Calculated properties

## (CH3)3SiCl adsorbed on bare Cu(110), coverage 0.93 × 10¹⁴ cm⁻², molecular state
rev-vdW-DF2 results
length of the shortest adsorbate-to-surface Cl-Cu bond: 2.46 Å